DFT results

1. Sr$_3$MgAl$_8$ [P4/mmm, no. 123], $\mathrm{H_{i}}$: r²SCAN binding energy for single-H insertion 0.57 eV, ΔV on adding one H atom -6.0 Å^3, net cell magnetic moment change ΔM for one added H atom 0.00 μ_B
2. Ta$_2$AlC MAX phase [P6$_3$/mmc, no. 194], $\mathrm{H_{i}}$: r²SCAN binding energy for single-H insertion -0.38 eV, ΔV on adding one H atom 0.2 Å^3, net cell magnetic moment change ΔM for one added H atom 0.00 μ_B
3. BaMg$_2$ [P6$_3$/mmc, no. 194], $\mathrm{H_{i}}$: r²SCAN binding energy for single-H insertion 0.37 eV, ΔV on adding one H atom 0.3 Å^3, net cell magnetic moment change ΔM for one added H atom 0.00 μ_B
4. Lu2CoGa8 [P4/mmm], interstitial H: r²SCAN binding energy for single-H insertion -0.69 eV, ΔV on adding one H atom 3.9 Å^3, net cell magnetic moment change ΔM for one added H atom 0.00 μ_B
5. GdCrGe3 [P63/mmc], interstitial H: r²SCAN binding energy for single-H insertion -1.03 eV, ΔV on adding one H atom 4.7 Å^3, net cell magnetic moment change ΔM for one added H atom 0.54 μ_B
6. Gd$_3$Y$_2$Pt$_2$Sb [I$\bar{4}$2m, no. 121], $\mathrm{H_{i}}$: GGA-PBE binding energy for single-H insertion 0.98 eV, ΔV on adding one H atom 1.2 Å^3, net cell magnetic moment change ΔM for one added H atom 0.11 μ_B
7. TbSc$_2$Ni$_3$Sb$_3$ [I$\bar{4}$m2, no. 119], $\mathrm{H_{i}}$: GGA-PBEsol (remark: 4f moments left out) binding energy for single-H insertion -0.78 eV, ΔV on adding one H atom 3.0 Å^3, net cell magnetic moment change ΔM for one added H atom 0.00 μ_B
8. SmPdZn [P-62m], interstitial H: r²SCAN (remark: 4f moments left out) binding energy for single-H insertion 0.19 eV, ΔV on adding one H atom 4.6 Å^3, net cell magnetic moment change ΔM for one added H atom 0.00 μ_B
9. TiNbMoB$_6$ [P$\bar{6}$m2, no. 187], $\mathrm{H_{i}}$: GGA-PBEsol binding energy for single-H insertion -1.93 eV, ΔV on adding one H atom 2.7 Å^3, net cell magnetic moment change ΔM for one added H atom 0.00 μ_B
10. SmPtCu$_4$ [F$\bar{4}$3m, no. 216], $\mathrm{H_{i}}$: r²SCAN (remark: 4f moments left out) binding energy for single-H insertion 0.12 eV, ΔV on adding one H atom 3.5 Å^3, net cell magnetic moment change ΔM for one added H atom 0.00 μ_B
11. Y5Pd2Sb [I4/mcm], interstitial H: r²SCAN binding energy for single-H insertion 1.07 eV, ΔV on adding one H atom 0.7 Å^3, net cell magnetic moment change ΔM for one added H atom 0.00 μ_B
12. LaEuPd$_6$ [P4/mmm, no. 123], $\mathrm{H_{i}}$: r²SCAN binding energy for single-H insertion 0.35 eV, ΔV on adding one H atom 3.4 Å^3, net cell magnetic moment change ΔM for one added H atom 0.01 μ_B
13. PaIr$_3$B$_2$ [P6/mmm, no. 191], $\mathrm{H_{i}}$: r²SCAN binding energy for single-H insertion -0.92 eV, ΔV on adding one H atom 2.7 Å^3, net cell magnetic moment change ΔM for one added H atom -0.48 μ_B
14. Dy2CoGa8 [P4/mmm], interstitial H: r²SCAN (remark: 4f moments left out) binding energy for single-H insertion -0.61 eV, ΔV on adding one H atom 5.3 Å^3, net cell magnetic moment change ΔM for one added H atom 0.00 μ_B
15. LaY$_2$Ni$_9$ [R$\bar{3}$m, no. 166], $\mathrm{H_{i}}$: r²SCAN binding energy for single-H insertion 0.23 eV, ΔV on adding one H atom 3.2 Å^3, net cell magnetic moment change ΔM for one added H atom -1 μ_B
16. La2TbAl6 [P6/mmm], interstitial H: r²SCAN (remark: 4f moments left out) binding energy for single-H insertion 0.43 eV, ΔV on adding one H atom -0.6 Å^3, net cell magnetic moment change ΔM for one added H atom 0.00 μ_B
17. ZrV$_2$Ga$_4$ [I4/mmm, no. 139], $\mathrm{H_{i}}$: r²SCAN binding energy for single-H insertion -0.45 eV, ΔV on adding one H atom 2.6 Å^3, net cell magnetic moment change ΔM for one added H atom 0.00 μ_B
18. CaMgPd [Pnma, no. 62], $\mathrm{H_{i}}$: r²SCAN binding energy for single-H insertion 0.16 eV, ΔV on adding one H atom 2.1 Å^3, net cell magnetic moment change ΔM for one added H atom 0.00 μ_B
19. Ir$_7$Al [Fm$\bar{3}$m, no. 225], $\mathrm{H_{i}}$: GGA-PBEsol binding energy for single-H insertion -0.51 eV, ΔV on adding one H atom 2.6 Å^3, net cell magnetic moment change ΔM for one added H atom 0.00 μ_B
20. Ca3Pd13Sb2 [Cmmm], interstitial H: r²SCAN binding energy for single-H insertion 0.19 eV
21. Li$_2$NiSi$_3$ [P6$_3$/mmc, no. 194], $\mathrm{H_{i}}$: r²SCAN binding energy for single-H insertion -0.97 eV, ΔV on adding one H atom 5.8 Å^3, net cell magnetic moment change ΔM for one added H atom 0.00 μ_B
22. Ca5Pd2Sn [I4/mcm], interstitial H: r²SCAN binding energy for single-H insertion 1.00 eV, ΔV on adding one H atom -5.9 Å^3, net cell magnetic moment change ΔM for one added H atom 0.00 μ_B
23. VCr2B4 [Immm], interstitial H: r²SCAN binding energy for single-H insertion -0.86 eV, ΔV on adding one H atom 3.2 Å^3, net cell magnetic moment change ΔM for one added H atom 0.02 μ_B
24. TiCuAl$_4$ [P4/nmm, no. 129], $\mathrm{H_{i}}$: r²SCAN binding energy for single-H insertion -0.52 eV, ΔV on adding one H atom 1.8 Å^3, net cell magnetic moment change ΔM for one added H atom 0.00 μ_B